Computed values

amorphous Al2O3 with 7.2 OH groups/nm², C atom (in C12H33HfN4; bonded to 2 H, N and C; C-N 1.48 Å, C-C 1.52 Å) of reacted Hf(NEtMe)4 (turned into C12H33HfN4 (with H from the slab, on O)), coverage 0.45 × 10¹⁴ cm⁻² by r2SCAN on r2SCAN+rVV10 geometries (remark: one small patch, and a learned potential made the glass; the surface is metastable, as it has a lower form; other products may be lower) => Bader charge on C in the ground state 0.33 e, atoms-in-molecules (AIM) charge on C with the core vacancy present and its charge counted -0.77 e, change in adsorbate Bader electron population from the ground state to the core-hole state (overestimates electron transfer) 0.08
the gas-phase addition WO2Cl2 + N2H4 → WO(NH2NH)(OH)Cl2 by ωB97X-D3(BJ) => H···N separation in the product after cleavage of this bond 4.09 Å, H–N Mayer bond order in the product (broken bond) 0.00, W-N distance in the product (new bond) 1.96 Å, W–N Mayer bond order in the product (new bond) 1.53, H-O distance in the product (new bond) 0.96 Å, H–O Mayer bond order in the product (new bond) 0.93
antiparallel bilayer of BN midway between Ab Ba and Ab Cb stacking, sites labeled bottom to top, uppercase for anions and lowercase for cations by LDA (remark: not checked against measurements) => energy relative to Ab Ba stacking 4.86 meV per unit cell, interlayer separation measured between the facing planes of atoms 3.294 Å
the reaction Al(C2H5)F2* → Al(C2H5)F* + F* on Al/Rh-terminated RhAl(110) by RPBE//rev-vdW-DF2 (remark: this method puts whole depositions too far uphill) => energy of reaction with all species adsorbed separately 0.53 eV
gaseous diethyltellurium (TeEt2), C atom (bonded to 2 H, C and Te; one of 2 alike), isolated molecular species by HSE06 ΔSCF on r2SCAN+rVV10 geometries (remark: its lab check passed, but lacked some of these elements) => C 1s photoelectron peak position on a vacuum-referenced binding-energy scale calibrated with one experimental line 290.53 eV, shift in C 1s core ionisation energy relative to carbon attached to 4 H in CH4 gas -0.31 eV
atomic Cl adsorbed on Ru/Si-terminated CsCl-type RuSi(110) by RPBE//rev-vdW-DF2 (remark: the same calculation in rev-vdW-DF2 missed its lab check) => surface binding energy of the adsorbate, Eb (negative if bound) -2.52 eV, formation energy with HCl(g) and H2(g) as reference states -0.32 eV
clean W(110) surface, reaction Zr(NMe2)4 → C8H23N4Zr* + H* (by C-H scission; Zr(NMe2)4 = tetrakis(dimethylamido)zirconium) at a full inhibitor layer of bis(dimethylamino)dimethylsilane (bound by SiMe2(NMe2)2 → SiC4H12N* + C2H6N*; 1.3 per nm²), less one molecule per cell,, 1.48 nm² slab cell, gas phase at 10 Pa by transition-state theory on r2SCAN+rVV10 (remark: not checked against measurements; with estimated vibrations) => log kb (base 10, backward reaction, s⁻¹) at 250 °C 1.6, log10 of the reaction probability at 250 °C 0.0
SiH2Cl2* dissociation into SiHCl2* and H* on the Si-terminated C49-TiSi2(021) surface (a < c < b) by harmonic transition-state theory on optB88-vdW//rev-vdW-DF2 (remark: the same calculation in rev-vdW-DF2 missed its lab check on barriers; no saddle was found on the path) => lg(k_fwd/s⁻¹) at 200 °C 11.7, lg(k_fwd/s⁻¹) at 300 °C 11.9, lg(k_fwd/s⁻¹) at 400 °C 12.0, log10 kb (s⁻¹ per site, unit coverages) at 300 °C 4.9, log₁₀ of the surface reaction probability per collision from the gas phase at 300 °C -0.6
gas-phase oxidative addition Ir(EtCp) + H2 → IrH2(EtCp) by ωB97X-D3(BJ) => change in entropy from reactants to products at 298 K and 1 bar -135.7 J/(mol K), ZPE contribution to the enthalpy of reaction 18.7 kJ mol⁻¹
gaseous AlH2Me⁻, doublet, anion of: dihydrido(methyl)aluminium by ωB97X-D3(BJ) => Al–H interatomic distance (central atom to ligand) 1.640 Å, Al-C internuclear distance 2.021 Å, angle between the Al–C and Al–H bonds 111 deg, H–Al–H valence angle 111 deg
gaseous BH2(AsH3), name: (arsine)dihydridoboron by ωB97M-V//ωB97X-D3(BJ) => As 4p weight in the excess-electron MO of the rearranged anion 74 %, B 2p weight in the excess-electron MO of the rearranged anion 12 %, H 1s weight in the excess-electron MO of the rearranged anion 8 %, As 4s weight in the excess-electron MO of the rearranged anion 4 %, square root of the mean-square radius of the rearranged anion's excess-electron orbital 1.8 Å
CH2NH adsorbate on Al3Ta(110), Al-terminated by r2SCAN+rVV10//rev-vdW-DF2 (remark: the same calculation in rev-vdW-DF2 missed its lab check on binding energies) => harmonic free energy of adsorption at 10 Pa and 200 °C -0.32 eV, harmonic free energy of adsorption at 10 Pa and 300 °C -0.04 eV, harmonic free energy of adsorption at 10 Pa and 400 °C 0.23 eV
gaseous Hf(NH3), name: amminehafnium by ωB97X-D3(BJ) => zero point energy (ZPE) 1.003 eV, lowest harmonic vibrational frequency 226 cm-1, highest harmonic frequency 3560 cm-1
Ti (P6_3/mmc), Mo_Ti at the (0001) I2 stacking fault by PBEsol on r2SCAN geometries (remark: not checked against measurements; a lower structure may be missing) => ΔE_seg (site adjacent to the fault plane, nearest position, negative = segregation favored) -0.205 eV
amorphous phase of In-Ga-Zn-O with 3:1:2 cation stoichiometry, Zn atom (bonded to 6 O; to 4 O without the defect; 2.42 Å from the defect) at interstitial H (charge +1; as a hydroxyl; nearest metals Zn at 2.4 Å, In at 2.5 Å, Ga at 2.6 Å, Ga at 2.9 Å and In at 2.9 Å) by r²SCAN (remark: such values missed their lab check; a learned potential made the glass; includes a lasting rearrangement of the glass; the sign means little, as η is near 1) => ⁶⁷Zn C_Q -18.1 MHz, asymmetry ηQ of the quadrupole coupling tensor 0.98
amorphous Ta2O5 with 4.7 OH per nm², H2 adsorbed on a full inhibitor layer of acetylacetone (enol) (bound by Hacac + OH* → C5H7O2* + H2O; 3.1 per nm²), 1.27 nm² cell, gas at 10 Pa by transition-state theory on HSE06-D3(BJ)//r2SCAN+rVV10 (remark: r2SCAN+rVV10 missed its lab check on layers' densities and losses; one patch of a glass that a learned potential made; the slab has a lower form) => log10 θ_mol,eq (fractional, non-reactive) at 250 °C -7.1
a free-standing (001) film of 6 cation layers cut from polar orthorhombic (Pca21) ZrO2, polar axis c, with 1 × (O replaced by 2 Cl) on each face per 27 Å² cell, faces named by its polarization as cut by HSE06 on r2SCAN+rVV10 geometries (remark: not checked against measurements) => total energy of the corresponding bulk phase relative to the bulk m-phase (P21/c) 62.7 meV per cation
unsupported (111) nanosheet comprising 5 cationic layers of orthorhombic Pbcn-Hf0.5Zr0.5O2, indexed using lattice parameters 4.9, 5.7 and 5.2 Å, alternating planes of hafnium and zirconium, uptake of 4 H2O per 48 Å² cell on each face by one-shot HSE06 on r2SCAN+rVV10 orbitals and geometries (remark: not checked against measurements; some molecules are loosely bound and turn easily; sensitive to the arrangement of H; the k-mesh can miss a band edge) => IE (higher-E_vac face) 8.07 eV, ionisation potential referenced to the lower of the two faces' vacuum levels 7.32 eV, electron affinity (EA) at the higher-vacuum-level face 1.75 eV, electron affinity of the surface with the lower vacuum level 1.00 eV, calculated E_gap (counting any surface states) 6.32 eV
Si–F hydrolysis of Si(OH)3-F (aqueous, NH3-assisted), microsolvated by 3 extra waters, 1 mol/L etchant, associative route by r2SCAN-D4/SMD//B3LYP-D4 (remark: this method missed its lab check; the change with temperature is unreliable) => log10(k_Eyring/s⁻¹) per bond at 80 °C with 1 mol/L etchant 6.6
SiC (P63mc), O on C's site at the C core of the basal 30° Shockley partial, 4H polytype, Burgers vector 1/3⟨1-100⟩, line along ⟨11-20⟩, glide plane (0001), core structure: glide set, with its core atoms paired along the line, one defect per 12.3 Å of line by r²SCAN (remark: not checked against measurements) => Fermi level above the bulk VBM at which the defect at the core changes between charge states +1 and 0 0.97 eV, charge transition level ε(+2/+1) in the bulk, relative to the VBM 1.70 eV, charge transition level ε(+1/0) in the bulk, relative to the VBM 1.97 eV
GaN(10-10) clean surface, reaction NH3(g) → NH2* + H* (dissociative adsorption; NH2 goes to the Ga atom and H to the N atom) at two top atoms that surface each other across a trough (bare Ga and bare N), surface cell area 1.32 nm² by r2SCAN+rVV10 => N-Ga bond length of the newly formed bond in the product 1.90 Å, H-N bond length of the newly formed bond in the product 1.04 Å
Rh(111)/TiSi(010) interface (fcc/FeB structure), bottom-up sequence, lattice matching 15:3 (surface cells), largest strain 1.9%, in-plane rotation of close-packed rows 8° per successive crystal by r²SCAN (remark: an idealized interface; a lower structure may exist) => Q_Bader/A of the lower Rh -6.2 e/nm², areal net Bader charge of the upper TiSi 6.2 e/nm²
gas-phase dissociative electron attachment e⁻ + AlHMe2 → AlHMe + CH3⁻ by PBE0-D3(BJ)//ωB97X-D3(BJ) (remark: not checked against measurements) => thermodynamic threshold energy at 0 K 3.45 eV
InP, substitutional N on the P site, neutral point defects, number density 1·10²⁰ cm⁻³ by PBEsol (partly with r2SCAN force constants) + T-matrix and Boltzmann transport (remark: the same calculation in r2SCAN missed its lab check) => avg. phonon-defect scattering rate (ΔIFC only, f = 0.5 THz) 0.0071 ns⁻¹, avg. phonon-defect scattering rate (ΔIFC only, f = 1 THz) 0.31 ns⁻¹, avg. phonon-defect scattering rate (ΔIFC only, f = 1.5 THz) 5.9 ns⁻¹, avg. phonon-defect scattering rate (ΔIFC only, f = 2 THz) 49 ns⁻¹, avg. phonon-defect scattering rate (ΔIFC only, f = 3 THz) 22 ns⁻¹